DFT results

- Be6S5O in #157: PBEsol+D3(BJ) atomic volume 12.4 A^3/atom
- Tl2ZnF4 in #139: DFT-LDA E_f -2.10 eV per atom